First-principles data

Q: What does r2SCAN+U+rVV10 shifted to the HSE06 gap give for Al2MnI8 [C2/m, no. 12]?
A: The onset of direct absorption at 1 per μm is 3.86 eV, the computed onset above band gap is 0.24 eV, the onset of direct absorption at 10 per μm is 4.45 eV, the direct absorption at 589 nm is 0.00 per μm and the efficiency of an ideal solar cell 0.5 μm thick by direct absorption is 0.2 %.

Q: What does r2SCAN shifted to the HSE06 gap give for Cs3Pb2P7O21 [P-1]?
A: The onset of direct absorption at 1 per μm is 6.45 eV, the computed onset above band gap is 0.02 eV, the onset of direct absorption at 10 per μm is 6.60 eV, the direct absorption at 589 nm is 0.00 per μm and the efficiency of an ideal solar cell 0.5 μm thick by direct absorption is 0.0 %.

Q: What does r2SCAN+rVV10 shifted to the HSE06 gap give for K2PmSmS4 [P2/m] (remark: 4f levels left out)?
A: The onset of direct absorption at 1 per μm is 3.65 eV, the computed onset above band gap is 0.52 eV, the onset of direct absorption at 10 per μm is 3.75 eV, the direct absorption at 589 nm is 0.00 per μm and the efficiency of an ideal solar cell 0.5 μm thick by direct absorption is 0.6 %.

Q: What does r2SCAN+rVV10 shifted to the HSE06 gap give for C8H10Cd2N4O10S [P-1, no. 2]?
A: The onset of direct absorption at 1 per μm is 5.23 eV, the computed onset above band gap is 0.05 eV, the onset of direct absorption at 10 per μm is 5.24 eV, the direct absorption at 589 nm is 0.00 per μm and the efficiency of an ideal solar cell 0.5 μm thick by direct absorption is 0.0 %.

Task: estimate the r2SCAN shifted to the HSE06 gap result for TlNaCO3 [C2/m, no. 12].
Answer: onset of direct absorption at 1 per μm 3.76 eV, computed onset above band gap 0.85 eV, onset of direct absorption at 10 per μm 3.91 eV, direct absorption at 589 nm 0.00 per μm and efficiency of an ideal solar cell 0.5 μm thick by direct absorption 0.4 %

Q: What does r2SCAN shifted to the HSE06 gap give for α-MgSO4?
A: The onset of direct absorption at 1 per μm is 9.21 eV, the computed onset above band gap is 1.42 eV, the onset of direct absorption at 10 per μm is 9.89 eV, the direct absorption at 589 nm is 0.00 per μm and the efficiency of an ideal solar cell 0.5 μm thick by direct absorption is 0.0 %.

Task: estimate the r2SCAN shifted to the HSE06 gap result for CdTlKF6 [P312, no. 149].
Answer: onset of direct absorption at 1 per μm 5.67 eV, computed onset above band gap 0.54 eV, onset of direct absorption at 10 per μm 6.20 eV, direct absorption at 589 nm 0.00 per μm and efficiency of an ideal solar cell 0.5 μm thick by direct absorption 0.0 %

Q: What does r2SCAN shifted to the HSE06 gap give for AgInSe2O8 [C2/m, no. 12]?
A: The onset of direct absorption at 1 per μm is 3.44 eV, the computed onset above band gap is 0.62 eV, the onset of direct absorption at 10 per μm is 5.19 eV, the direct absorption at 589 nm is 0.00 per μm and the efficiency of an ideal solar cell 0.5 μm thick by direct absorption is 1.7 %.

Q: What does r2SCAN shifted to the HSE06 gap give for CaZnOS [Pca21]?
A: The onset of direct absorption at 1 per μm is 3.79 eV, the computed onset above band gap is 0.10 eV, the onset of direct absorption at 10 per μm is 4.59 eV, the direct absorption at 589 nm is 0.00 per μm and the efficiency of an ideal solar cell 0.5 μm thick by direct absorption is 0.4 %.

Task: estimate the r2SCAN+rVV10 shifted to the HSE06 gap result for Na2Ni(CN)4·3H2O [P-1, no. 2].
Answer: onset of direct absorption at 1 per μm 4.04 eV, computed onset above band gap 0.07 eV, onset of direct absorption at 10 per μm 4.11 eV, direct absorption at 589 nm 0.00 per μm and efficiency of an ideal solar cell 0.5 μm thick by direct absorption 0.0 %

Task: estimate the r2SCAN shifted to the HSE06 gap result for AgZrO5As [C2/c, no. 15].
Answer: onset of direct absorption at 1 per μm 4.52 eV, computed onset above band gap 0.67 eV, onset of direct absorption at 10 per μm 5.32 eV, direct absorption at 589 nm 0.00 per μm and efficiency of an ideal solar cell 0.5 μm thick by direct absorption 0.0 %

Task: estimate the r2SCAN+U shifted to the HSE06 gap result for K4CoP2O8 [C2/m, no. 12].
Answer: onset of direct absorption at 1 per μm 5.02 eV, computed onset above band gap 0.40 eV, onset of direct absorption at 10 per μm 6.34 eV, direct absorption at 589 nm 0.00 per μm and efficiency of an ideal solar cell 0.5 μm thick by direct absorption 0.0 %

Task: estimate the r2SCAN+U+rVV10 shifted to the HSE06 gap result for CrF3·9H2O [R3, no. 146].
Answer: onset of direct absorption at 1 per μm 7.39 eV, computed onset above band gap 1.34 eV, onset of direct absorption at 10 per μm 7.44 eV, direct absorption at 589 nm 0.00 per μm and efficiency of an ideal solar cell 0.5 μm thick by direct absorption 0.0 %

Q: What does r2SCAN shifted to the HSE06 gap give for Nb2Ca4O9 [P-1, no. 2]?
A: The onset of direct absorption at 1 per μm is 4.74 eV, the computed onset above band gap is 0.67 eV, the onset of direct absorption at 10 per μm is 5.16 eV, the direct absorption at 589 nm is 0.00 per μm and the efficiency of an ideal solar cell 0.5 μm thick by direct absorption is 0.0 %.

Task: estimate the r2SCAN+rVV10 shifted to the HSE06 gap result for InSCl [P21/c].
Answer: onset of direct absorption at 1 per μm 3.57 eV, computed onset above band gap 0.14 eV, onset of direct absorption at 10 per μm 4.36 eV, direct absorption at 589 nm 0.00 per μm and efficiency of an ideal solar cell 0.5 μm thick by direct absorption 1.0 %

Task: estimate the r2SCAN+rVV10 shifted to the HSE06 gap result for C6H10N6O4 [P-1, no. 2].
Answer: onset of direct absorption at 1 per μm 5.68 eV, computed onset above band gap 0.05 eV, onset of direct absorption at 10 per μm 5.72 eV, direct absorption at 589 nm 0.00 per μm and efficiency of an ideal solar cell 0.5 μm thick by direct absorption 0.0 %